Within HSE06 hybrid DFT, a missing sulfur atom in cubic HfS₂ (Fd3̄m) (remark: further charges may be stable) is found to have a (+/2+) defect level above the top of the valence band of 1.42 eV, a (+/2+) defect level below the bottom of the conduction band of 0.02 eV, a (0/+) defect level above the top of the valence band of 1.43 eV and a donor ionization energy (0/+) of 0.00 eV.